Simulation summary

## Al7Ag [P4/mmm], neutral aluminum interstitial, 32 atoms per supercell
r2SCAN+D3(BJ)+SOC results
electronic density of states near the Fermi level (within about 0.4 eV): 0.329 states/eV per atom